Simulation summary

| Crystal | Symmetry | Case | Theory | Remark | Result |
|---|---|---|---|---|---|
| Ba2SnSiGe2 | Pc, No. 7 | - | vdW-DF2 | - | near-Fermi-level density of states (DOS, window half-width ≈ 0.4 eV) 0.160 states/eV per atom |
| WTiMo2S8 | Imm2 | neutral Ti-on-Mo antisite, 24-atom cell, from the pure elements | PET-OMat-S (machine-learned potential) | doubtful: it includes the strain energy of another functional's geometry | formation enthalpy -0.4 eV |